Simulation summary

With DFT (r2SCAN), we obtain for WTi<sub>4</sub>Hf (Cmmm) a mean separation ⟨d⟩ between hafnium and its 12 closest neighbors of 3.017 Å.